Simulation summary

formula, space group, system, theory, result
beta-silicon nitride, -, "substitutional S impurity at the N site (site 1 of 2), 1 in 16", GFN1-xTB (tight binding), theoretical energy gap between occupied and unoccupied states 0.000 eV
Co2CuAl, C2/c, "(001) surface, 8.3 Å film", PBEsol, density of states N(E) averaged over approximately EF ± 0.2 eV 1.037 states/eV per atom; spin polarization around the Fermi energy -48.80 %; max. atomic spin moment ms 1.381 Bohr magnetons